First-principles data

Q: What does PET-MAD-S 1.6 (machine-learned potential) give for SnGe3Si4C8 (R3m)?
A: The bulk modulus B_0 is 190 GPa.

Q: What does DFT (PBEsol) give for Sr2HfZrN4 (C2/m)?
A: The bulk modulus B_0 is 166 GPa.

Task: estimate the DFT (PBE) result for K2NiO2 (I4/mmm).
Answer: bulk modulus B_0 28 GPa

Q: What does SevenNet-l3i5 (machine-learned potential) give for ordered Hf0.5Ti0.5H (Pm)?
A: The bulk modulus B_0 is 136 GPa.

Q: What does PBE+D3(BJ) give for MoPI (P6_3mc)?
A: The bulk modulus B_0 is 72 GPa.

Q: What does rigid-ion Morse (force field) give for ordered Mg0.4Zn0.6O (R3m)?
A: The bulk modulus B_0 is 138 GPa.

Q: What does r2SCAN+D3(BJ) give for Ga4Se3S (Cm)?
A: The bulk modulus B_0 is 32 GPa.

Q: What does DFT (PBE) give for B2 LiAg?
A: The bulk modulus B_0 is 43 GPa.

Q: What does PET-OMAD-S (machine-learned potential) give for In8P3NAs4 (R3m)?
A: The bulk modulus B_0 is 61 GPa.

Task: estimate the MACE-MPA-0 (machine-learned potential) result for Fe2AsI (P-6m2).
Answer: bulk modulus B_0 48 GPa

Task: estimate the MACE-MPA-0 (machine-learned potential) result for Ga8PN5As2 (Imm2).
Answer: bulk modulus B_0 74 GPa

Q: What does PET-OMat-S+D3(BJ) (machine-learned potential) give for InAlS3 (R3c)?
A: The bulk modulus B_0 is 86 GPa.

Q: What does MACE-MPA-0 (machine-learned potential) give for Fe2ScIn3S8 (R-3m)?
A: The bulk modulus B_0 is 75 GPa.

Task: estimate the PET-MAD-S 1.6 (machine-learned potential) result for In2AlGaAs3Sb (Pm).
Answer: bulk modulus B_0 57 GPa

Task: estimate the PET-OMAD-S (machine-learned potential) result for diamond cubic Si (Fd-3m).
Answer: bulk modulus B_0 88 GPa
Measurements on it find a bulk modulus of 97.83 GPa (single crystal, from single-crystal elastic constants).

Task: estimate the rev-vdW-DF2 result for ordered In0.5Al0.5Te (P-6m2).
Answer: bulk modulus B_0 23 GPa

Q: What does DFT (PBEsol) give for Pb6S5Se (P-3m1)?
A: The bulk modulus B_0 is 59 GPa.

Q: What does DFT (PBEsol) give for ZnSnTe2 (P4/mmm)?
A: The bulk modulus B_0 is 53 GPa.

Q: What does MACE-MPA-0 (machine-learned potential) give for Al5BO (C2)?
A: The bulk modulus B_0 is 62 GPa.

Task: estimate the PET-MAD-S 1.6+D3(BJ) (machine-learned potential) result for InSbSe3 (R3m).
Answer: bulk modulus B_0 39 GPa

Q: What does PET-OMat-S (machine-learned potential) give for Zn3CdS4 (P-43m)?
A: The bulk modulus B_0 is 64 GPa.

Task: estimate the PET-MAD-S 1.6 (machine-learned potential) result for Hf6Al2CN (C2/m).
Answer: bulk modulus B_0 130 GPa

Q: What does DFT (PBE) give for YSc2F9 (P-3m1)?
A: The bulk modulus B_0 is 83 GPa.

Q: What does MACE-MPA-0 (machine-learned potential) give for In2AlGaO6 (R3)?
A: The bulk modulus B_0 is 168 GPa.